Computed values

1. NaCl2 (C2/m): HSE06 (remark: doubtful: it relaxed to a cell whose proportions differ from the given one's by over 8%) E_f -1.28 eV atom⁻¹